Calculations on Bi4TeSO12 (C222) with HSE (remark: doubtful: it includes the strain energy of another functional's geometry) yield an energy of mixing from Bi2TeO6 and Bi2SO6 in the Ccce structure of 24.21 meV/atom.